Calculated properties

CdGaSbS in R3m was studied in r2SCAN, where its average volume per atom equals 27.2 A^3/atom.